hydrogen-passivated Si0.5Ge0.5(100)-(2×1) surface with a single H on every dimer atom, reaction PH2(tBu) → PH(tBu)* + H* (PH2(tBu) = (tert-butyl)phosphine), in-plane cell area 1.22 nm² by r2SCAN+rVV10 (remark: one random arrangement of the alloy) => length of the new P-Si bond in the product 2.28 Å, length of the new H-Ge bond in the product 1.53 Å